Hf2NbCN2 (space group I4mm); rev-vdW-DF2 (remark: doubtful: it includes the strain energy of another functional's geometry); E_form: -1.50 eV per atom
Pt₄S₃Se₅ (space group Cm), sheet, 1-layer; r²SCAN+D3(BJ)-ATM; E_form: -0.40 eV per atom
ZrZn₂F₈ (space group C2/m); WC (remark: doubtful: it includes the strain energy of another functional's geometry); E_form: -3.00 eV per atom
Hg₃Pb₃SeS₅ (space group Cm); LDA (remark: doubtful: it includes the strain energy of another functional's geometry); E_form: -0.45 eV per atom
TaWN2 (space group Cmc21); PET-MAD-S 1.6 (machine-learned potential); E_form: -0.75 eV per atom
Pt2Co5Al7 (space group P2/m); LDA (remark: doubtful: it includes the strain energy of another functional's geometry); E_form: -0.72 eV per atom
AgPt₈ (space group P3̄1m); r²SCAN+SOC; E_form: 0.02 eV per atom
PbLa₂I₂ (space group P3̄m1); optB86b-vdW; E_form: -1.35 eV per atom